| formula | space group | case | method | remark | result |
|---|---|---|---|---|---|
| ScInAl2N4 | P3m1 | oxygen atom occupying a nitrogen lattice site (O_N) (site 1 of 8), on 1 of 32 sublattice sites | HSE06 | - | calculated widest band gap in the vicinity of the Fermi level 1.725 eV; calculated energy of the lowest unoccupied state relative to the highest occupied state 0.000 eV |
| GaAl7P8 | P3m1 | neutral Al-on-Ga antisite, 64-atom cell, from the pure elements | WC | doubtful: it includes the strain energy of another functional's geometry | E_f -0.5 eV |